Simulation summary

Crystal & Space group & System & Method & Remark & Result \\
\hline
Ni2Al3 & P-3m1 & C on Al's site, the 1a Al site & RPBE & not checked against measurements & E$_{f}$ − E$_{f}$,min for C sites, Ni-rich limit bounded by zero native defect formation energy 1.02 eV; E$_{f}$ − E$_{f}$,min for C sites, Al-rich limit bounded by zero native defect formation energy 2.19 eV; relative formation energy of C (most stable site = 0) at chemical potentials midway between the two limits 1.44 eV \\
Si(111), with one H on each top Si atom & - & etch step (*Si)3Si• + CF3I(g) → (*Si)3SiI + CF3(g) (the dangling bond taking I from CF3I), 1.15 nm² cell & transition-state theory on HSE06-D3(BJ)//r2SCAN+rVV10 & this method missed its lab check on barriers; a barrierless path may exist; semilocal DFT tends to lower or remove radicals' barriers & log10 of the forward rate per vacant site (s⁻¹) from the gas at a reactant partial pressure of 1 Torr and 25 °C 0.6; log10 of the forward rate per vacant site (s⁻¹) from the gas at a reactant partial pressure of 1 Torr and 250 °C 1.1; log10 of the forward rate per vacant site (s⁻¹) from the gas at a reactant partial pressure of 1 Torr and 600 °C 1.6; log₁₀[k(25 °C)/s⁻¹] for reaction from the adsorbed complex 6.0; log₁₀[k(250 °C)/s⁻¹] for reaction from the adsorbed complex 8.9; log₁₀[k(600 °C)/s⁻¹] for reaction from the adsorbed complex 10.4 \\
reaction chain-C6* → CCCC* + C2* on Si-terminated tetragonal WSi2(112) & - & chain-C6: a chain of bare carbon atoms & RPBE//rev-vdW-DF2 & - & activation energy (E$_{a}$) relative to the adsorbed reactant state 2.25 eV \\
Ag substituting for Al at the Σ3 (112)[1$\bar{1}$0] symmetric tilt grain boundary in CsCl-type RuAl & - & solute coverage 2.29 atoms/nm² & LAK + Landauer transport & the same calculation in r2SCAN missed its lab check on pure metals' clean boundaries; a lower, rearranged form isn't counted; may not be converged & impurity-induced excess boundary resistance (resistance × area) 0.233 fΩ m²; AR 0.930 fΩ m²; average probability of electron reflection 55.9 %; Landauer G/A 0.6017 ×10¹⁵ S/m² \\